aqueous [Sc(HSO4)(H2O)6]²⁺ (capped octahedral, singlet, ligand bound by 1 sulfuryl O, protonated at sulfuryl O; ligand, in any protonation state: sulfate) was studied in ωB97M-V/SMD//B3LYP-D4 with no outer waters, where its IAO charge on Sc equals 1.50 e, its intrinsic atomic orbital charge on the hydrogen sulfate ligand equals -0.69 e, its average net charge per water ligand from IAO population analysis equals 0.20 e and its IAO partial charge of the most positively charged hydrogen atom equals 0.446 e.

a V_As–H complex near the pseudomorphic In0.5Ga0.5As/InP(001) interface (0.8 Å from interface 1 on the In0.5Ga0.5As side) was studied in DFT-HSE06 (remark: one site in one model; this method missed its lab check), where its a_iso (115In, atom with the most spin, q = +1) equals 840.0 MHz.

gaseous SnCl3(NHtBu) (name: (tert-butylamido)trichlorotin) was studied in G0W0@ωB97X-D3(BJ)//ωB97X-D3(BJ) (remark: not checked against measurements), where its electron binding energy of occupied level 14, numbered downward from the highest with degenerate levels taken together equals 19.0 eV, its electron binding energy of occupied level 15, numbered downward from the highest with degenerate levels taken together equals 22.8 eV, its electron binding energy of occupied level 16, numbered downward from the highest with degenerate levels taken together equals 24.6 eV, its electron binding energy of occupied level 17, numbered downward from the highest with degenerate levels taken together equals 24.9 eV, its electron binding energy of occupied level 18, numbered downward from the highest with degenerate levels taken together equals 25.6 eV and its electron binding energy of occupied level 19, numbered downward from the highest with degenerate levels taken together equals 27.9 eV.

Within DFT-HSE06, Ta on Hf's site next to interstitial H in monoclinic HfO2 [P21/c] (in its lowest form at each charge) (remark: the supercell may bias an open shell's anisotropy; not checked against measurements) is found to have a formation energy relative to the unstrained crystal at -1.5% hydrostatic volume strain, charge -1, Fermi energy at the valence band edge of 28 meV, a formation energy relative to the unstrained crystal at +1.5% hydrostatic volume strain, charge -1, Fermi energy at the valence band edge of -2 meV, a formation energy at -2% (001) biaxial strain relative to the unstrained crystal, charge state -1, Fermi level at the valence band maximum of 223 meV, a formation energy at +2% (001) biaxial strain relative to the unstrained crystal, charge state -1, Fermi level at the valence band maximum of -175 meV, a change in defect formation energy at -1% strain under uniaxial stress along [100], charge state -1, Fermi level at the VBM of 60 meV and a change in defect formation energy at +1% strain under uniaxial stress along [100], charge state -1, Fermi level at the VBM of -63 meV.